Simulation summary

We ran DFT (PBEsol) on DyAg3Ga2 (space group P6/mmm) and found that its largest single-site spin moment (m_max) is 4.523 Bohr magnetons.